## NbAlN2 (I41/amd)
DFT-PBEsol results
softest optical mode frequency at q = 0 (negative if unstable): 199.5 cm⁻¹

## ordered FrCs1.5Na0.5H3 (Cm)
DFT-HSE06 results
softest optical mode frequency at q = 0 (negative if unstable): -123.4 cm⁻¹